Q: What does LDA give for AuNb (P4/mmm) (+2% (001) biaxial strain)?
A: The electronic density of states near the Fermi level (within about 0.2 eV) is 0.786 states/eV per atom, the average band velocity magnitude at EF is 5.459 10⁵ m/s, the energy relative to the unstrained structure is 6.160 meV atom⁻¹ and the ⟨σ∥⟩ (tension positive) is 2.804 GPa.

Task: estimate the PBEsol result for NiGaSe2 (P-4m2) (at 3 GPa).
Answer: electronic density of states near the Fermi level (within about 0.2 eV) 0.611 states/eV per atom and average band velocity magnitude at EF 3.240 10⁵ m/s

Q: What does r2SCAN give for In₄Ag₃ (R3̄m) (remark: doubtful: the k-mesh, or the interpolation on it, may be too coarse)?
A: The electronic density of states near the Fermi level (within about 0.2 eV) is 0.333 states/eV per atom.

Task: estimate the PBEsol+D3 result for CaP2S4 (I4/m).
Answer: electronic density of states near the Fermi level (within about 0.2 eV) 0.265 states/eV per atom

Q: What does MS1 give for Ir6Pt (C2/m)?
A: The electronic density of states near the Fermi level (within about 0.2 eV) is 0.886 states/eV per atom.

Task: estimate the PBEsol result for Bi₂GaIn (Pmm2) (in the unit cell of InGaSb₂).
Answer: electronic density of states near the Fermi level (within about 0.2 eV) 0.405 states/eV per atom and average band velocity magnitude at EF 10.04 10⁵ m/s

Task: estimate the WC result for MnHgSeTe (P4̄m2) (remark: not the ground state).
Answer: electronic density of states near the Fermi level (within about 0.2 eV) 0.096 states/eV per atom, spin polarization near the Fermi level 34.91 % and largest local spin magnetic moment μ_spin 4.193 μB

Q: What does PBEsol+D3(BJ) give for Cu₃Ge (Pm3̄m) ([001], [110] shear strain component = +1.5%)?
A: The electronic density of states near the Fermi level (within about 0.2 eV) is 0.294 states/eV per atom, the average band velocity magnitude at EF is 10.11 10⁵ m/s, the energy relative to the unstrained structure is 0.734 meV atom⁻¹ and the shear stress σs is 1.310 GPa.

Q: What does BEEF-vdW give for TaGeSe₂ (P6₃/mmc)?
A: The electronic density of states near the Fermi level (within about 0.2 eV) is 0.478 states/eV per atom.

Task: estimate the optB88-vdW result for In2AlAs2Sb (P-3m1).
Answer: electronic density of states near the Fermi level (within about 0.2 eV) 0.518 states/eV per atom

Task: estimate the TPSS result for Nb4HgAlC2 (P-6m2).
Answer: electronic density of states near the Fermi level (within about 0.2 eV) 0.396 states/eV per atom

Task: estimate the HSE06 result for AuAlNb₆ (Pm3̄).
Answer: electronic density of states near the Fermi level (within about 0.2 eV) 1.260 states/eV per atom

Q: What does LDA give for Rh₈V (I4/mmm) (P = 6 GPa)?
A: The electronic density of states near the Fermi level (within about 0.2 eV) is 1.071 states/eV per atom.

Task: estimate the r2SCAN result for Co4CuAl5 (R-3m) (+2% biaxial strain in the (0001) plane).
Answer: electronic density of states near the Fermi level (within about 0.2 eV) 0.598 states/eV per atom, energy relative to the unstrained structure 11.74 meV atom⁻¹ and ⟨σ∥⟩ (tension positive) 7.854 GPa

Q: What does LDA give for InPdZrLi (P4/nmm) (in the unit cell of LiZrNiIn)?
A: The electronic density of states near the Fermi level (within about 0.2 eV) is 0.519 states/eV per atom.

Q: What does TM give for Bi₄CuPd₃Sr₂ (P4̄m2) (uniaxial [100] strain of -1.6%)?
A: The electronic density of states near the Fermi level (within about 0.2 eV) is 0.460 states/eV per atom.

Q: What does SOGGA11 give for TiAgPtAl (I-4m2) (on the lattice of TiCoPtAl)?
A: The electronic density of states near the Fermi level (within about 0.2 eV) is 0.380 states/eV per atom and the average band velocity magnitude at EF is 2.416 10⁵ m/s.

Q: What does r2SCAN+SOC give for CsCl-type PbTe?
A: The electronic density of states near the Fermi level (within about 0.2 eV) is 0.646 states/eV per atom and the average band velocity magnitude at EF is 5.147 10⁵ m/s.

Task: estimate the WC result for PdNi₂Co (P4/mmm) (in the unit cell of CoPt₂Pd).
Answer: electronic density of states near the Fermi level (within about 0.2 eV) 1.327 states/eV per atom, average band velocity magnitude at EF 2.742 10⁵ m/s, spin polarization near the Fermi level -69.11 % and largest local spin magnetic moment μ_spin 1.917 μB

Task: estimate the PBEsol result for Bi4SeTe5 (Imm2).
Answer: electronic density of states near the Fermi level (within about 0.2 eV) 0.635 states/eV per atom

Task: estimate the PBEsol result for Ag5Cu3 (Amm2) (-1.6% uniaxial strain along [010]).
Answer: electronic density of states near the Fermi level (within about 0.2 eV) 0.266 states/eV per atom and uniaxial stress (tension positive) -1.653 GPa

Task: estimate the HSE06 result for Zn₅Zr₄Hf (P4/mmm) (uniaxial [100] strain of -0.8%).
Answer: electronic density of states near the Fermi level (within about 0.2 eV) 0.197 states/eV per atom, energy relative to the unstrained structure 0.276 meV atom⁻¹ and uniaxial stress (tension positive) -0.619 GPa

Task: estimate the PBEsol+SOC result for FePdMg2N (P4/mmm).
Answer: electronic density of states near the Fermi level (within about 0.2 eV) 0.481 states/eV per atom, largest local spin magnetic moment μ_spin 0.167 μB and largest absolute orbital contribution to an atom's magnetic moment 0.006 μB

Q: What does r2SCAN give for InPSTe₂ (Imm2) (P = 1 GPa) (remark: doubtful)?
A: The electronic density of states near the Fermi level (within about 0.2 eV) is 0.339 states/eV per atom.

Task: estimate the mBEEF result for CrTi₈ (I4/mmm).
Answer: electronic density of states near the Fermi level (within about 0.2 eV) 1.770 states/eV per atom

Q: What does r2SCAN give for Pt₆FeCr (P4/mmm)?
A: The electronic density of states near the Fermi level (within about 0.2 eV) is 0.988 states/eV per atom, the spin polarization near the Fermi level is 36.01 % and the largest local spin magnetic moment μ_spin is 3.549 μB.

Task: estimate the PBEsol result for Cd₂GaZr (I4/mmm).
Answer: electronic density of states near the Fermi level (within about 0.2 eV) 0.700 states/eV per atom and average band velocity magnitude at EF 4.844 10⁵ m/s

Task: estimate the LAK result for BiGaIn₆ (P4/mmm).
Answer: electronic density of states near the Fermi level (within about 0.2 eV) 0.443 states/eV per atom

Q: What does v2-sregTM give for Cu₂Pt₂Co (P3̄m1)?
A: The electronic density of states near the Fermi level (within about 0.2 eV) is 0.686 states/eV per atom, the spin polarization near the Fermi level is -46.45 % and the largest local spin magnetic moment μ_spin is 1.906 μB.

Task: estimate the r2SCAN result for Ni₃Pd₂Co₃ (P3m1).
Answer: electronic density of states near the Fermi level (within about 0.2 eV) 0.984 states/eV per atom, spin polarization near the Fermi level -70.86 % and largest local spin magnetic moment μ_spin 2.036 μB

Task: estimate the GFN1-xTB (tight binding) result for NbPtS2Se2 (Pm) (at 1 GPa) (remark: doubtful: it relaxed to a cell whose proportions differ from the given one's by over 8%).
Answer: electronic density of states near the Fermi level (within about 0.2 eV) 0.632 states/eV per atom

Q: What does PBEsol give for Nb5Ru (P4/mmm) (+2% biaxial strain in the (001) plane, other dimensions held)?
A: The electronic density of states near the Fermi level (within about 0.2 eV) is 0.779 states/eV per atom, the energy relative to the unstrained structure is 17.68 meV atom⁻¹ and the ⟨σ∥⟩ (tension positive) is 8.863 GPa.